| compound | space group | case | method | remark | result |
|---|---|---|---|---|---|
| YAG (YAG) | - | Ir_Al, substitutional site 16a, coordination number 6 with O ligands, mean bond length at the site 1.92 Å | r2SCAN with HSE06 band edges | such peaks were too low in GaN | emission peak if radiative (electron capture at charge +1) 2.65 eV |
| GaAl3P4 | P-43m | Pt on Al's site, an ordered alloy | r2SCAN with HSE06 band edges | such peaks were too low in GaN | emission peak if radiative (hole capture at charge -1) 1.08 eV |
| Ga3AlP4 | P-43m | Ti on Al's site, an ordered alloy | r2SCAN with HSE06 band edges | such peaks were too low in GaN; this method missed its lab check on levels | emission peak if radiative (electron capture at charge +1) 1.17 eV |
| wurtzite beryllium oxide | P63mc | Gd_Be | r2SCAN with HSE06 band edges | the carriers may be the host's own; such peaks were too low in GaN; this method missed its lab check on levels | emission peak if radiative (hole capture at charge 0) 6.72 eV |
| rhombohedral lanthanum aluminate | - | P_i | r2SCAN with HSE06 band edges | a lower state may be missing; such peaks were too low in GaN | emission peak if radiative (hole capture at charge +1) 1.84 eV |
| Al4Sb3As | P-43m | Ru_i, ordered phase of the alloy | r2SCAN+rVV10 with HSE06 band edges | a lower state may be missing; such peaks were too low in GaN | emission peak if radiative (hole capture at charge 0) 0.62 eV |
| 2H-molybdenum ditelluride | P63/mmc | Fe_i | r2SCAN+rVV10 with HSE06 band edges | a lower state may be missing; such peaks were too low in GaN | emission peak if radiative (hole capture at charge 0) 0.60 eV |
| Ge4Se3S | P-1 | Pt_Ge, ordered alloy, Wyckoff 2i, site coordination 1 S + 2 Se, d_avg = 2.53 Å | r2SCAN+rVV10 with HSE06 band edges | such peaks were too low in GaN | emission peak if radiative (hole capture at charge -1) 0.37 eV |
| ScAl7N8 | Cm | Bi on Al's site, an ordered alloy, on the 2a site with 4 N neighbours at a mean 1.91 Å | r2SCAN with HSE06 band edges | such peaks were too low in GaN | emission peak if radiative (electron capture at charge +1) 2.40 eV |
| hexagonal lanthanum oxide | - | Ir_La | r2SCAN with HSE06 band edges | such peaks were too low in GaN | emission peak if radiative (hole capture at charge -1) 1.75 eV |
| zircon-type ZrSiO4 | - | Pb_Si | r2SCAN with HSE06 band edges | a charge may not be stable; such peaks were too low in GaN | emission peak if radiative (hole capture at charge -1) 2.74 eV |
| Zn4SeS3 | P-43m | B_S, ordered phase of the alloy | r2SCAN with HSE06 band edges | such peaks were too low in GaN | emission peak if radiative (electron capture at charge 0) 1.37 eV |
| GaAlSb2 | P-4m2 | Zr on Al's site, an ordered alloy | r2SCAN+rVV10 with HSE06 band edges | such peaks were too low in GaN; this method missed its lab check on levels | emission peak if radiative (hole capture at charge 0) 0.61 eV |
| As2Se3 (arsenic triselenide) | C2/m | Nb_As, 4i site, CN = 6 (Se), mean d = 2.68 Å | r2SCAN+rVV10 with HSE06 band edges | a charge may not be stable; such peaks were too low in GaN; this method missed its lab check on levels | emission peak if radiative (hole capture at charge +1) 0.45 eV |
| MgZn3Se4 | P-43m | Pd_Mg, ordered phase of the alloy | r2SCAN with HSE06 band edges | such peaks were too low in GaN | emission peak if radiative (hole capture at charge -1) 1.28 eV |
| Aurivillius-phase SrBi2Ta2O9 | Cmc21 | As on O's site, on the 8b site with 1 Ta neighbours at a mean 1.89 Å | r2SCAN with HSE06 band edges | such peaks were too low in GaN; this method missed its lab check on levels | emission peak if radiative (hole capture at charge -1) 1.58 eV |